Simulation summary

crystal & space group & case & theory & result & experimental value \\
\hline
LiNiGe & P4/nmm & ISPIN = 1 & GGA-PBE & formation energy -0.35 eV per atom & - \\
Y$_{2}$RhIn$_{8}$ & P4/mmm & - & r²SCAN & formation energy -0.54 eV per atom & - \\
tetragonal Hg1 Sn1 Te4 Tl2 & I$\bar{4}$2m, no. 121 & - & GGA-PBE & density 7.45 g/cm³; energy above competing phases 6 meV/atom; cohesive energy 2.36 eV/atom & - \\
Lu$_{3}$TlAs$_{2}$S$_{2}$ & R$\bar{3}$m & - & HSE & theoretical band gap 0.59 eV & - \\
double perovskite La$_{2}$NiO$_{6}$Ru & - & - & r²SCAN & formation energy -2.50 eV per atom & - \\
TiNiAs & P$\bar{6}$2m & ISPIN = 1 & r²SCAN & bulk modulus 172 GPa & - \\
GdFeO3-type BiMnO$_{3}$ & - & - & r²SCAN+U & density 8.50 g/cm³ & BiMnO3 (perovskite): density = 8.43 g/cm³ (from unit-cell volume) \\
LiCaCoF$_{6}$ & C2/c & - & r²SCAN+U & density 3.33 g/cm³; energy above competing phases 7 meV/atom & - \\
CaPtSi & P21/c & - & r²SCAN & net magnetic moment 0.00 μB per atom & - \\
PN2H & P212121 & - & r²SCAN & static dielectric constant 6.4 & - \\
Mg$_{2}$NiO$_{2}$(BO$_{3}$) & Pbam & - & r²SCAN+U & volume 9.2 Å³ per atom & - \\
BaSiN2 & Cmce & - & GGA-PBEsol & mean linear thermal expansion at 300 K in the full quasi-harmonic approximation by PBEsol 9.0 10⁻⁶/K; share of the other modes' expansion at 300 K that stiffening modes cancel, by PBEsol 3 % & - \\
K$_{2}$Tl$_{8}$Se$_{5}$ & C2 & - & r²SCAN+rVV10 & net magnetic moment 0.00 μB per atom & - \\
Cu3Ru4O12 & Cmmm & - & r²SCAN & density 6.22 g/cm³; energy above competing phases 85 meV/atom; cohesive energy 4.67 eV/atom & - \\
Rb$_{2}$Ni$_{2}$F$_{9}$ & Pm$\bar{3}$m & - & r²SCAN+U & formation energy -2.13 eV per atom & - \\
HfVSi & I4/mmm & - & GGA-PBE & formation energy -0.71 eV per atom & - \\
Ba$_{2}$CoO$_{4}$ & P$\bar{3}$m1 & - & r²SCAN+U & formation energy -2.13 eV per atom & - \\
LaHS & P6$_{3}$/mmc & - & r²SCAN+rVV10 & volume 17.9 Å³ per atom & - \\
Sc$_{4}$Ag$_{2}$ZnSn$_{2}$ & P$\bar{3}$m1 & - & r²SCAN & largest atomic moment 0.34 μB; magnetisation 0.14 T; size of the spin polarisation at Fermi level 21 %; lead of parallel spins over the best other order 14 meV per magnetic atom & - \\
LiCu$_{3}$ & P4/mmm & - & GGA-PBEsol & formation energy 0.01 eV per atom & - \\
Hg$_{3}$FeSe$_{4}$ & R3m & - & r²SCAN & formation energy -0.24 eV per atom & - \\
LaTe$_{2}$ & P2$_{1}$/c & - & r²SCAN+rVV10 & net magnetic moment 0.00 μB per atom & - \\
YbYAs & I4/mmm & - & r²SCAN & net magnetic moment 0.20 μB per atom & - \\
BaB$_{4}$O$_{7}$ & R32 & - & r²SCAN & formation energy -2.70 eV per atom & - \\
Sc$_{3}$B$_{2}$N$_{4}$ & P$\bar{1}$ & - & r²SCAN & volume 10.1 Å³ per atom & - \\
Na$_{2}$Os$_{2}$O$_{9}$ & R$\bar{3}$ & - & r²SCAN & energy above competing phases 96 meV/atom & - \\
Gd$_{4}$Co$_{3}$Al$_{5}$ & R$\bar{3}$m & - & r²SCAN & volume 18.7 Å³ per atom & - \\
LiCuF$_{2}$ & R$\bar{3}$m & - & r²SCAN & volume 10.4 Å³ per atom & - \\
Ba$_{2}$ScOsO$_{6}$ & Fm$\bar{3}$m & - & r²SCAN & volume 13.6 Å³ per atom & - \\
Na3LiRe4O16 & P2/m & - & HSE & theoretical band gap 5.96 eV & - \\
V$_{3}$AlC & Pm$\bar{3}$m & - & r²SCAN & bulk modulus 176 GPa & - \\
Rb2PdTe & Cmcm & - & HSE & theoretical least direct gap 1.83 eV; density 4.72 g/cm³ & - \\